First-principles data

Li4Tl(CN2)2(NH2) (Cmm2)
functional: HSE
computed energy band gap: 3.11 eV